DFT results

We ran LDA on a bilayer of MoSiGeN4 (N-Si-N-Mo-N-Ge-N from the bottom) on WSi2N4 midway between AbBcBbA BcCaCcB and AbBcBbA CaAbAaC stacking (anion positions in capital letters, lowest plane first, strained to remove the lattice mismatch) (remark: not checked against measurements) and found that its energy relative to AbBcBbA BcCaCcB stacking is 10.78 meV per unit cell, its interlayer spacing between the facing atomic planes is 3.101 Å and its electrostatic potential step (vacuum above minus below) is -563.4 mV.